Hf2WSi2 (space group P4/mbm), (100) surface, 16.5 Å film
functional: PET-OMat-S (machine-learned potential)
surface energy: 2.46 J/m2

V$_{2}$CGe MAX phase, (11$\bar{2}$0) slab, 4.5 Å film
functional: HSE06
remark: doubtful: it includes the strain energy of another functional's geometry
surface energy: 2.57 J/m2

LaPdAuAg (space group R3m, no. 160), (11$\bar{2}$0) slab, 4.6 Å film
functional: HSE06
remark: doubtful: it includes the strain energy of another functional's geometry
surface energy: 0.93 J/m2

KAgSe (space group P4/nmm), (100) surface, 8.9 Å film
functional: r²SCAN
surface energy: 0.39 J/m2

Pd$_{3}$AsSe (space group C2/m, no. 12), (001) slab, 6.4 Å film
functional: r²SCAN
surface energy: 0.32 J/m2

Ti3VC2N2 (space group Cm), (010) surface, 7.4 Å film
functional: WC
remark: doubtful: it includes the strain energy of another functional's geometry
surface energy: 3.34 J/m2

AgSn2Bi (space group P21/m), (001) surface, 11.1 Å film
functional: PBEsol
surface energy: 0.42 J/m2

Hf$_{2}$Ir (space group I4/mmm, no. 139), (100) slab, 6.5 Å film
functional: PBEsol
surface energy: 2.60 J/m2

Pb$_{4}$SnS$_{5}$ (space group I4/m, no. 87), (100) slab, 9.3 Å film
functional: PET-OMat-S (machine-learned potential)
remark: doubtful: the cells may differ in a second way, such as a distortion that only some of them made, so their differences needn't come from the stated change
surface energy: 0.25 J/m2

Y2InP (space group R-3m), (11-20) surface, 7.7 Å film
functional: PBEsol
surface energy: 1.23 J/m2

GdCd$_{3}$ (space group P6$_{3}$/mmc, no. 194), (10$\bar{1}$0) slab, 11.4 Å film
functional: PBEsol
surface energy: 1.00 J/m2

rock-salt SnAs (space group Fm$\bar{3}$m, no. 225), (110) slab, 4.0 Å film
functional: LDA
remark: doubtful: it includes the strain energy of another functional's geometry
surface energy: 0.63 J/m2

Ba$_{2}$CaBiO$_{6}$ (space group R$\bar{3}$, no. 148), (11$\bar{2}$0) slab, 12.3 Å film
functional: MACE-MPA-0 (machine-learned potential)
surface energy: 0.70 J/m2

Y$_{3}$Co (space group Pnma, no. 62), (001) slab, 12.3 Å film
functional: r2SCAN+rVV10
remark: doubtful: it includes the strain energy of another functional's geometry
surface energy: 1.33 J/m2

Ti3B3N (space group Cmcm), (001) surface, 4.5 Å film
functional: HSE06
remark: doubtful: it includes the strain energy of another functional's geometry
surface energy: 3.47 J/m2

PbSe$_{2}$ (space group Pa$\bar{3}$, no. 205), (110) slab, 10.1 Å film
functional: TM
remark: doubtful: it includes the strain energy of another functional's geometry
surface energy: 0.32 J/m2